Calculated properties

## CaV2O5 (Cmcm)
r²SCAN+U results
pressure coefficient of the band gap dE_g/dP: -10.6 meV/GPa
calculated band-gap deformation potential dE_g/d ln V: 0.94 eV
calculated hydrostatic deformation potential of the lowest direct gap (dE/d ln V): 0.87 eV
logarithmic volume derivative of the magnetic moment: 0.26
bulk modulus under hydrostatic loading: 88.9 GPa

## Ba2VF8 (C2/m)
r²SCAN+U results
pressure coefficient of the band gap dE_g/dP: -7.8 meV/GPa
calculated band-gap deformation potential dE_g/d ln V: 0.33 eV
calculated hydrostatic deformation potential of the lowest direct gap (dE/d ln V): 0.33 eV
logarithmic volume derivative of the magnetic moment: 0.02
bulk modulus under hydrostatic loading: 43.0 GPa

## C7H5ClN2O2 (P-1, #2)
r²SCAN+rVV10 results
pressure coefficient of the band gap dE_g/dP: -53.9 meV/GPa
calculated band-gap deformation potential dE_g/d ln V: 0.55 eV
calculated hydrostatic deformation potential of the lowest direct gap (dE/d ln V): 0.52 eV
bulk modulus under hydrostatic loading: 10.2 GPa

## C6H15N3OP2 (P-3)
r²SCAN+rVV10 results
pressure coefficient of the band gap dE_g/dP: -2.6 meV/GPa
calculated band-gap deformation potential dE_g/d ln V: 0.03 eV
calculated hydrostatic deformation potential of the lowest direct gap (dE/d ln V): 0.07 eV
bulk modulus under hydrostatic loading: 12.3 GPa